{"compound": "β-trisilicon tetranitride", "space_group": "P63/m", "system": "complex of a Ge atom occupying a Si lattice site and a P atom occupying a Si lattice site (Ge_Si–P_Si), M_tot = 0 μ_B at q = +1, M_tot = 1 μ_B at q = 0", "method": "DD-r²SCAN", "remark": "one charge is never the lowest (negative U); such values missed their lab check", "Franck–Condon relaxation energy in charge state +1 after a vertical transition from charge state 0 [eV]": 1.66, "Huang–Rhys factor for lattice relaxation after the charge-state change 0 → +1, evaluated in charge state +1": 33, "accepting-mode phonon energy ħΩ for charge state +1, along the +1/0 configuration coordinate [meV]": 46, "Franck–Condon relaxation energy in charge state 0 after a vertical transition from charge state +1 [eV]": 1.20, "Huang–Rhys factor for lattice relaxation after the charge-state change +1 → 0, evaluated in charge state 0": 25, "accepting-mode phonon energy ħΩ for charge state 0, along the +1/0 configuration coordinate [meV]": 43}
{"compound": "beta-gallium sesquioxide", "system": "Na atom occupying a Ga lattice site (Na_Ga), Ga site, CN = 6 (O), d_avg = 2.00 Å, M = 1 μB (q = +1), 0 μB (q = 0)", "method": "DD-r²SCAN", "remark": "such values missed their lab check", "Franck–Condon relaxation energy in charge state +1 after a vertical transition from charge state 0 [eV]": 1.29, "Huang–Rhys factor for lattice relaxation after the charge-state change 0 → +1, evaluated in charge state +1": 36, "accepting-mode phonon energy ħΩ for charge state +1, along the +1/0 configuration coordinate [meV]": 31, "Franck–Condon relaxation energy in charge state 0 after a vertical transition from charge state +1 [eV]": 1.44, "Huang–Rhys factor for lattice relaxation after the charge-state change +1 → 0, evaluated in charge state 0": 35, "accepting-mode phonon energy ħΩ for charge state 0, along the +1/0 configuration coordinate [meV]": 36}